Computed values

Task: estimate the r²SCAN result for ordered PbZr$_{0.5}$Ti$_{0.5}$O$_{3}$ [R3m, No. 160] ((0001)-plane biaxial strain: +1%, cell clamped out of plane) (remark: doubtful).
Answer: electron effective mass m* 1.65 mₑ

Task: estimate the rSCAN result for ordered Hf$_{0.25}$Zr$_{0.75}$O$_{2}$ [P$\bar{4}$m2, No. 115] (under biaxial strain of -2.4% in the (001) plane).
Answer: electron effective mass m* 0.97 mₑ

Task: estimate the GGA-PBEsol result for AlN [Fm$\bar{3}$m, No. 225] (at a pressure of 3 GPa).
Answer: electron effective mass m* 0.39 mₑ

Task: estimate the SCAN result for ordered MoS$_{0.5}$Se$_{1.5}$ [P$\bar{6}$m2, No. 187] (under biaxial strain of -1.5% in the (0001) plane).
Answer: electron effective mass m* 0.59 mₑ

Q: What does GGA-PBEsol give for SnWO5 [Pmn21]?
A: The electron effective mass m* is 0.65 mₑ.

Q: What does r²SCAN give for ordered Ba$_{0.5}$Sr$_{0.5}$Hf$_{0.5}$Ti$_{0.5}$O$_{3}$ [Pmmm, No. 47] (under biaxial strain of -1% in the (100) plane)?
A: The electron effective mass m* is 0.70 mₑ.

Q: What does r²SCAN give for perovskite GdScO$_{3}$ (-0.8% [010] uniaxial strain)?
A: The electron effective mass m* is 2.13 mₑ.

Task: estimate the GGA-PBEsol result for TiSi$_{3}$O$_{8}$ [C2, No. 5] (at a pressure of 9 GPa) (remark: doubtful).
Answer: electron effective mass m* 5.05 mₑ

Q: What does GGA-PBEsol give for PbGeSeS$_{3}$ [P1, No. 1] (remark: doubtful)?
A: The electron effective mass m* is 0.20 mₑ.

Task: estimate the GGA-PBE result for monoclinic Cs2F4I2Pd [C2/m, monoclinic] (+1% [010] uniaxial strain) (remark: doubtful).
Answer: electron effective mass m* 0.20 mₑ

Task: estimate the GGA-PBE result for a sheet of ordered Zn$_{0.5}$Hg$_{0.5}$Br$_{2}$ (biaxially strained in plane by +2.4%).
Answer: electron effective mass m* 0.40 mₑ

Task: estimate the rev-vdW-DF2 result for YScInN$_{3}$ [I4mm, No. 107] (under biaxial strain of +2% in the (100) plane) (remark: doubtful).
Answer: electron effective mass m* 0.30 mₑ

Task: estimate the GGA-PBEsol result for PbGe4Se3Te2 [R3m] (-1.2% biaxial strain in the (0001) plane) (remark: doubtful: the gap is so narrow that the bands may be inverted).
Answer: electron effective mass m* 0.20 mₑ

Q: What does GGA-PBEsol give for Na$_{3}$AlGeSe [Ima2, No. 46]?
A: The electron effective mass m* is 0.12 mₑ.

Q: What does r²SCAN give for Na$_{3}$PS$_{2}$Se$_{2}$ [Fmm2, No. 42]?
A: The electron effective mass m* is 0.63 mₑ.

Task: estimate the GGA-PBEsol result for SrCaSi [Pnma].
Answer: electron effective mass m* 0.18 mₑ

Q: What does vdW-DF-cx give for GaAl$_{2}$N$_{2}$P [P2$_{1}$, No. 4]?
A: The electron effective mass m* is 0.23 mₑ.

Task: estimate the r²SCAN result for Mg2Cd3Te5 [R3m] (+2% uniaxial strain along [0001]).
Answer: electron effective mass m* 0.13 mₑ

Q: What does WC give for ScGaO$_{3}$ [R32, No. 155]?
A: The electron effective mass m* is 0.44 mₑ.

Q: What does vdW-DF2 give for Zn3CdSnSiO8 [R3m]?
A: The electron effective mass m* is 0.19 mₑ.

Q: What does r²SCAN give for Na$_{3}$NbO$_{8}$ [I$\bar{4}$2m, No. 121]?
A: The electron effective mass m* is 2.43 mₑ.

Q: What does RPBE give for SnGe3O8 [C2/m] (-1% uniaxial strain along [001])?
A: The electron effective mass m* is 0.24 mₑ.

Task: estimate the vdW-DF-cx result for tetragonal BaO$_{2}$.
Answer: electron effective mass m* 0.54 mₑ

Task: estimate the r²SCAN result for Ca2OF2 [Cmmm] (at 4.5 GPa).
Answer: electron effective mass m* 0.67 mₑ